Calculated properties

LAK ΔSCF on r2SCAN geometries gives an O atom (of a hydroxyl; neighbours Ga at 1.93 Å (which has 4 O), In at 2.36 Å (6 O), Zn at 2.44 Å (5 O); H at 0.967 Å; 0.97 Å from the defect) at interstitial H (charge +1; as a hydroxyl; nearest metals Ga at 2.5 Å, Zn at 2.7 Å, In at 2.9 Å, Ga at 3.0 Å and In at 3.0 Å) in a-InGaZnO4 at a low density of 5.24 g/cm³ (remark: a learned potential made the glass; without the cell's charged background, about 0.2 eV higher per unit of positive charge) an O 1s core-level binding energy shift relative to the O average in the defect-free film of 2.18 eV.